CHNH_ads → HCN_ads + H_ads on silicon-terminated CoSi$_{2}$(111) by optB88-vdW//rev-vdW-DF2 (remark: the same calculation in rev-vdW-DF2 missed its lab check) => intrinsic activation energy of the surface step, from the adsorbed reactant 1.40 eV
amorphous phase of In-Ga-Zn-O with 2:3:1 cation stoichiometry, In atom (with a share of the trapped electrons; neighbours O at 2.14, 2.18, 2.26 and 2.56 Å; nearest metal Ga at 2.63 Å; 1.39 Å from the defect) at an O vacancy (charge 0; the missing O was bonded to 1 In and 2 Ga; nearest metals In at 1.4 Å, Ga at 2.0 Å, Ga at 2.5 Å, Zn at 3.5 Å and Ga at 3.5 Å) by LAK ΔSCF on r2SCAN geometries (remark: not checked against measurements; a learned potential made the glass) => In 3d BE shift vs. mean In BE of the defect-free film -0.57 eV
Y,F-codoped monoclinic ZrO$_{2}$ (P21/c) with Y on 6.25% of cation sites and F on 3.12% of anion sites, stress-free, Zr$_{30}$Y$_{2}$O$_{62}$F$_{2}$ SQS supercell, one configuration by r2SCAN (remark: not checked against measurements) => minimum pseudocubic lattice parameter 5.181 Å, intermediate pseudocubic lattice parameter 5.228 Å, largest pseudocubic lattice parameter 5.358 Å
amorphous phase of In-Ga-Zn-O with 1:3:2 cation stoichiometry, O vacancy (charge +1; the missing O was bonded to 2 Ga and 1 Zn; nearest metals Ga at 1.9 Å, Zn at 2.0 Å, Ga at 2.2 Å, Ga at 3.7 Å and Zn at 3.9 Å) by LAK on r2SCAN geometries (remark: not checked against measurements; a learned potential made the glass; this form is never the stable one in HSE06) => square root of the second central moment of the full EPR spectrum due to In, Ga and H hyperfine interactions 33.5 mT, rms width of the whole ESR spectrum from In, Ga and H hyperfine coupling with the dominant nucleus omitted 4.7 mT, spin-density participation ratio normalised to a cell of about 170 atoms 0.061
fluorine interstitial in melt-quenched amorphous InGaZnO$_{4}$ (270 K/ps), averaged over sites, E$_{F}$ = CBM, ½F$_{2}$ reference by HSE06 (relaxed in HSE06) (remark: a learned potential made the glass; not checked against measurements) => energy required to form the defect in charge state -1 -3.32 eV
the gas-phase dissociative ionization e⁻ + SnMe3(OH) → SnMe3⁺ + OH + 2 e⁻ by PBE0-D3(BJ)//ωB97X-D3(BJ) (remark: not checked against measurements) => E$_{th}$ (thermochemical, 0 K) 10.23 eV
isolated Sr⁰–Tl⁰ atom pair, lowest-lying state found, central collision (b = 0), energy in the centre-of-mass frame by scalar-relativistic Hartree-Fock (remark: not checked against measurements) => apsis of the collision at 300 eV 0.983 Å, apsis of the collision at 1000 eV 0.730 Å, apsis of the collision at 3000 eV 0.529 Å
gaseous HfEt(NMe2)2, name: bis(dimethylamido)(ethyl)hafnium by binary-encounter-Bethe (BEB) theory on Hartree-Fock orbitals with an ωB97M-V threshold (remark: not checked against measurements; Hartree-Fock's electronic state may differ from DFT's) => ionization rate constant K$_{iz}$ for Maxwellian electrons at T$_{e}$ = 2 eV 2.1e-15 m³/s, ionization rate constant K$_{iz}$ for Maxwellian electrons at T$_{e}$ = 3 eV 9.6e-15 m³/s, ionization rate constant K$_{iz}$ for Maxwellian electrons at T$_{e}$ = 5 eV 4.5e-14 m³/s, ionization rate constant K$_{iz}$ for Maxwellian electrons at T$_{e}$ = 10 eV 2e-13 m³/s
Ti (space group #194), Ag replacing Ti at the I$_{2}$ fault, (0001) plane, by r2SCAN (remark: this method probably overstates the magnetism) => μ(Ag) at the nearest site to the fault plane 0.01 μB
hydroxylated α-Al$_{2}$O$_{3}$(0001) slab bearing 15.3 bridging OH per square nanometer of surface, band of the O-H stretch of OH bonded to Hf (one mode per cell) at the reacting site after the step O-HfCl3* + H2O → O-HfCl2(OH)* + HCl (earlier: HfCl4 binds at O-H and loses Cl as HCl), cell area 1.4 nm² by rev-vdW-DF2 (remark: not checked against measurements; the product may have lower forms) => IR intensity per cell with the field normal to the surface 40 km/mol
bare Ru(0001) slab, C atom (bonded to 2 H, C and Ga, and to Ru of the surface; one of 3 alike) of intact adsorbed GaEt3, θ = 0.99 nm⁻² by RPBE ΔSCF on r2SCAN+rVV10 geometries (remark: not checked against measurements; at best metastable, as a reacted form is lower) => core-level C 1s binding-energy shift (relative to C bonded to 2 H, C and Ga in gaseous GaEt3, after adding the adsorbate-free surface's work function) -1.03 eV
layered hexagonal GaN alloyed with Sc (8.33% of the cation sublattice), flat layers imposed, in-plane cell vectors of the wurtzite phase's (0001) plane scaled by -2% biaxial strain, one special quasi-random Ga$_{44}$Sc$_{4}$N$_{48}$ cell by HSE06 on r2SCAN+rVV10 geometries (remark: not checked against measurements) => top of the valence band relative to that in the wurtzite film after aligning at the anion sites 0.01 eV, lowest unoccupied eigenvalue with the wurtzite film's set to zero (anion alignment) -0.17 eV
hydrogen interstitial (H_i) in a-In-Ga-Zn-O with In:Ga:Zn = 5:1:6, averaged over sites, E$_{F}$ = CBM, ½H$_{2}$ reference by HISS (remark: a learned potential made the glass; not checked against measurements) => energy required to form the defect in charge state +1 -0.62 eV, energy of formation at charge -1, taking only the hydride form for charge -1 0.84 eV
loss of one H atom from adsorbed NH$_{3}$ to the Mo(110) surface, leaving NH$_{2}$* and H*, at a (CH$_{3}$)$_{3}$CN precoverage of 1.7 per nm², surface cell area 1.75 nm² by RPBE//rev-vdW-DF2 (remark: any barrier to entering the layer is left out) => apparent activation barrier, referenced to the gas-phase reactant 0.27 eV
the gas-phase reaction TiCp(OMe)3 + H2O → Ti(OH)(OMe)3 + CpH by transition-state theory on ωB97M(2)//PBE0-D3(BJ) (remark: not checked against measurements; the barrier from the reactants' complex may be much higher) => log10(k$_{obs}$/s⁻¹) under pseudo-first-order conditions, 100 Pa co-reactant, 200 °C -7.9, log10(k$_{obs}$/s⁻¹) under pseudo-first-order conditions, 100 Pa co-reactant, 300 °C -6.1, log10(k$_{obs}$/s⁻¹) under pseudo-first-order conditions, 100 Pa co-reactant, 400 °C -4.8
Al(CH$_{3}$)$_{3}$* + RhCl(CO)$_{2}$* → Al(CH$_{3}$)$_{3}$Cl* + Rh(CO)$_{2}$* step on the (110) surface of RhAl with mixed Al/Rh termination by rev-vdW-DF2 (remark: this method puts whole depositions too far uphill; a pose with a barely broken bond is lower) => reaction energy at infinite separation of the adsorbed species -0.23 eV
F atom elimination from WH$_{2}$F upon gas-phase electron capture to leave the WH$_{2}$⁻ anion by r2SCAN-D4//ωB97X-D3(BJ) (remark: not checked against measurements) => E$_{th}$ (thermochemical, 0 K) 5.14 eV
alpha-cristobalite SiO$_{2}$ (101) surface, single silanol coverage 4.9 /nm², reaction O-Hf(NEt2)3* → O-Hf(NEt2)(NEtCHMe)* + HNEt2 (hydrogen transfer between ligands; following O-H* + Hf(NEt2)4 → O-Hf(NEt2)3* + HNEt2; the grafted Hf is bonded to one O and one OH of the surface), 1.63 nm² surface cell by RPBE//r2SCAN+rVV10 (remark: not checked against measurements; other bonds change too) => energy change of reaction, final state = separated products 0.69 eV, reaction energy to the adsorbed products, before desorption 0.87 eV, desorption energy of the gas-phase product -0.18 eV
β-Si$_{3}$N$_{4}$(0001) (6.0 NH$_{2}$/nm², 6.0 NH/nm²), C atom (in C10H14IrO4; bonded to 3 H and C; one of 4 alike) of the adsorbed product of the step N-H* + Ir(acac)3 → N-Ir(acac)2* + Hacac, θ = 0.67 nm⁻² by HSE06 ΔSCF on r2SCAN+rVV10 geometries (remark: its lab check passed, but had no case like this; the product may have lower forms) => C 1s binding energy (referenced to the vacuum level of the adsorbate-free surface, calibrated to one measured line) 290.01 eV
interstitial O near the interface of amorphous HfO2 on amorphous InGaZn4O7, 1.2 Å into the amorphous HfO2 from interface 1, bonded to 2 O at charge +2, bonded to 2 Hf + 1 Zn at charge -2 by r2SCAN (remark: one site in one model; a metastable level in HSE06; the glass itself may hold the carrier; includes a wider rearrangement of the stack; the defect moves or rebonds away from this site; the same calculation in HSE06 missed its lab check) => trap energy E$_{T}$ − E$_{V}$ for the -1/-2 transition, with respect to the a-InGaZn$_{4}$O$_{7}$ valence band 0.96 eV
gas-phase dissociative ionization e⁻ + AlCl2(NHtBu) → AlCl(NHtBu) + Cl⁺ + 2 e⁻ by ωB97M-V//ωB97X-D3(BJ) (remark: not checked against measurements) => E$_{th}$ (thermochemical, 0 K) 18.16 eV
zinc-blende AlAs (space group F-43m), vacancy of Al next to a vacancy of As, in its lowest form at each charge by HSE06 (remark: not checked against measurements) => variation in defect formation energy with Fermi level at the top of the valence band, charge state +1, isotropic volume change of -1.5% 12 meV, variation in defect formation energy with Fermi level at the top of the valence band, charge state +1, isotropic volume change of +1.5% -34 meV, ΔE$_{f}$ at +2% biaxial strain in the (001) plane, lowest-energy defect orientation, q = +1, E$_{F}$ = E$_{VBM}$ -30 meV, strain-induced shift in formation energy for the lowest-energy defect orientation, uniaxial stress along [110], -1% strain, q = +1, E$_{F}$ = E$_{VBM}$ 38 meV, strain-induced shift in formation energy for the lowest-energy defect orientation, uniaxial stress along [110], +1% strain, q = +1, E$_{F}$ = E$_{VBM}$ -23 meV
platinum cluster (n = 4) on a bare TaN(100) substrate in the distorted cubic phase, most favorable stacked or standing-up configuration by PBEsol (remark: a soft, vacancy-free slab, unlike the real crystal) => d$_{min}$(Pt-Pt) in the cluster 2.52 Å, shortest distance to a surface N atom 2.01 Å, Q$_{Bader}$ of the cluster -1.28 e, Σm_Hirshfeld over the cluster atoms (spin only) 0.0 μB, cluster/support interaction energy with the isolated cluster kept at its adsorbed geometry (positive for attraction) 10.76 eV
[MoCl$_{3}$(H$_{2}$O)$_{3}$] dissolved in water, geometry: octahedral, multiplicity: 4 by ωB97M-V/SMD//B3LYP-D4 with no outer waters => E(HOMO) -8.356 eV, E$_{LUMO}$ (possibly a diffuse state) 0.452 eV, implicit-solvent free energy of solvation -219.1 kJ/mol, magnitude of the dipole moment 19.90 D
solid Ga(hfac)3, hypothetical molecular crystal built by substitution into the Cr analogue's structure, P21/c, 4 f.u. per primitive cell by PBE0-D4//rev-vdW-DF2 (remark: the same calculation in rev-vdW-DF2 missed its lab check on differences between like compounds; melting and decomposition are ignored; this method overstates metal-organics' vapor pressures, on average over tenfold; a very soft mode may overstate the entropy and pressure) => log10 VP (Pa, 0 °C) 2.0, log10 VP (Pa, 25 °C) 3.7, log10 VP (Pa, 50 °C) 5.1, log10 VP (Pa, 100 °C) 7.3, sublimation point at 1 Torr 275 K
dissociation of adsorbed CH$_{3}$NC(CH$_{3}$)NCH$_{2}$ into adsorbed CH$_{3}$NC(CH$_{3}$)NCH and H on the Co/Si-terminated CoSi(100) surface by r2SCAN+rVV10//rev-vdW-DF2 (remark: the same calculation in rev-vdW-DF2 missed its lab check; the slab's lower magnetic state isn't used) => intrinsic activation energy of the surface step, from the adsorbed reactant 0.84 eV, apparent activation barrier, referenced to the gas-phase reactant -2.57 eV
model native oxide of Cu: Cu$_{2}$O(100), bridging OH coverage 5.6 per nm², reaction O-H* + Ru(tmm)(CO)3 → O-Ru(CO)3(tmm·H)* (Ru(tmm)(CO)3 = tricarbonyl(trimethylenemethane)ruthenium) at a full inhibitor layer of bis(dimethylamino)dimethylsilane (bound by SiMe2(NMe2)2 + H* → SiC4H12N* + C2H7N; 1.4 per nm²), less one molecule per cell,, 1.43 nm² supercell by optB88-vdW//r2SCAN+rVV10 (remark: not checked against measurements) => transition-state energy relative to the separated reactants 0.04 eV, activation barrier from the adsorbed state 0.86 eV, ΔE$_{TS}$, inhibited minus uninhibited surface, each at its best site -0.12 eV, E(adsorbed products) − E(separated reactants) -0.51 eV
wurtzite GaN, Si$_{\mathrm{N}}$ defect, total spin moment of 0 μB in the +5 charge state and 1 μB in the +4 charge state by r2SCAN (remark: it has rearranged away from the named sites; one charge is never the lowest (negative U); the same atoms are lower as another defect; an unsure charge correction; such values missed their lab check) => lattice relaxation energy in charge state +5, starting from the relaxed structure of charge state +4 0.62 eV, Huang–Rhys S of the final charge state +5 after a vertical transition at the geometry of charge state +4 31, effective harmonic phonon energy of the q = +5 potential energy curve in the +5/+4 configuration coordinate diagram 16 meV, lattice relaxation energy in charge state +4, starting from the relaxed structure of charge state +5 1.01 eV, Huang–Rhys S of the final charge state +4 after a vertical transition at the geometry of charge state +5 44, effective harmonic phonon energy of the q = +4 potential energy curve in the +5/+4 configuration coordinate diagram 20 meV
B_Ni defect 1.7 Å beneath the Ni/Si-terminated (111) surface of NiSi, B relaxes to an off-site position, axes chosen so that b < a < c by RPBE on rescaled rev-vdW-DF2 geometries (remark: the same calculation in rev-vdW-DF2 missed its lab check on pure metals) => E$_{sub}$ (B from BH$_{3}$(g) − 3/2 H$_{2}$(g), Ni to FM bulk Ni) 0.81 eV, E$_{seg}$ (vs. equivalent site 4.0 Å deep, negative when this site is preferred) -0.89 eV
transition state of the gas-phase silylation IrCp(CO)2 + SiH4 → Ir(SiH3)(CO)2 + CpH, singlet pathway, elementary step 1 of 2 by ωB97X-D3(BJ) => imaginary frequency magnitude 118 1/cm, r_Ir–H (extra reactant–reactant bond) 1.88 Å, Ir-H Mayer bond order (extra bond between the reactants) 0.18, Hirshfeld fragment charge (first reactant) 0.01 e
Si(001)-(2×1) with all other surface sites capped by H, reaction PH3(g) → PH2* + H* (dissociative adsorption) at neighbouring atoms of two dimers in one row (bare Si and bare Si), 2.36 nm² surface cell by transition-state theory on ωB97M-V//r2SCAN+rVV10 (remark: r2SCAN+rVV10 missed its lab check on barriers) => log10 of the rate constant in s⁻¹ from the adsorbed state at 400 °C 10.6, log10 of the rate constant in s⁻¹ from the adsorbed state at 600 °C 10.9, log10 of the rate constant in s⁻¹ from the adsorbed state at 800 °C 11.2, log10 of the rate constant in s⁻¹ from the adsorbed state at 1000 °C 11.3
near-interfacial H_i defect in a heterostructure of HfO$_{2}$/SiO$_{2}$ on Si$_{0.5}$Ge$_{0.5}$(001) epitaxially strained to Si, 3.0 Å into the amorphous SiO2 from interface 2, the first interface of SiO2 with HfO2, bonded to 1 O at charge +1, bonded to 1 Si at charge -1 by HSE06 (remark: one site in one model; shallow levels aren't counted) => stable charge state for E$_{F}$ from E$_{V}$ to E$_{C}$ in Si$_{0.5}$Ge$_{0.5}$ -1 e